r²SCAN ΔSCF on r²SCAN+rVV10 geometries gives an Al atom (in C2H8AlN2; bonded to N and C, and to 2 N of the surface) of the adsorbed product of the step N-AlEt2* + N2H4 → N-AlEt(NHNH2)* + C2H6 (earlier: AlEt3 monomer binds at N-H and loses Et as C2H6) on AlN(10-10), with one NH2 on each top Al and one H on each top N (coverage 1.08 per nm²) (remark: its lab check passed, but had no case like this; the product may have lower forms) a ΔEB(Al 2p3/2) relative to the substrate line of -0.23 eV, an initial-state component of the Al 2p3/2 binding energy shift with respect to the substrate line of -0.55 eV and an Al 2p3/2 XPS shift due to final-state effects, measured from the substrate's own peak of 0.32 eV.
HSE06 ΔSCF on r²SCAN+rVV10 geometries gives an Al atom (in AlCl2; bonded to 2 Cl, and to 3 O of the surface) of the adsorbed product of the step O-H* + AlCl3 → O-AlCl2* + HCl on hydroxylated (010) surface of β-Ga₂O₃ with OH densities of 5.8 nm⁻² (terminal) and 5.8 nm⁻² (bridging) (areal coverage of 0.73 per square nanometer) (remark: not checked against measurements; the product may have lower forms) an Al 2p3/2 core-level shift with respect to Al bound to 3 Cl atoms in gaseous AlCl₃ of -2.81 eV.
r²SCAN ΔSCF on r²SCAN+rVV10 geometries predicts that a surface Al atom (bonded to 5 O, and to S of the adsorbate; 1.5 Å below the adsorbate-free surface's top heavy atom) beside reacted EtSH (split into C2H5S (on Al) and H (on O)) on hydroxyl-terminated alpha-Al₂O₃(11̄02) with 4.1 terminal and 4.1 bridging OH groups per square nanometer (areal coverage of 0.82 per square nanometer) (remark: its lab check passed, but had no case like this; other products may be lower) has a ΔEB(Al 2p3/2) relative to the substrate line of 0.00 eV, an initial-state component of the Al 2p3/2 binding energy shift with respect to the substrate line of 0.08 eV and an Al 2p3/2 XPS shift due to final-state effects, measured from the substrate's own peak of -0.08 eV.
HSE06 ΔSCF on r²SCAN+rVV10 geometries gives an Al atom (bonded to 3 C, and to O of the surface) of intact adsorbed Al(tBu)3 on hydroxylated α-cristobalite SiO₂(101) (single silanols, 4.9 OH/nm²) (areal coverage of 0.61 per square nanometer) (remark: not checked against measurements) a core-level Al 2p3/2 binding-energy shift (relative to Al bonded to 3 C in gaseous Al(tBu)3) of -1.11 eV.
PBEsol ΔSCF on r²SCAN+rVV10 geometries gives an Al atom (in CH3AlCl; bonded to C and Cl, and to Ge of the surface) of reacted AlMe2Cl (split into CH3AlCl (on Ge and Si) and CH3 (on Si)) on adsorbate-free (100) surface of Si₀.₅Ge₀.₅ with p(2×2)-ordered tilted dimers (areal coverage of 0.82 per square nanometer) (remark: not checked against measurements; one random arrangement of the alloy; other products may be lower) a ΔBE(Al 2p3/2) vs. Al bonded to 2 C and Cl in AlMe2Cl(g) of -1.35 eV.